Calculations on SrCu$_2$SiS$_3$Se (P1) (+0.8% isotropic strain within the (001) plane) with HSE06 yield a calculated E$_{gap}$ of 2.62 eV.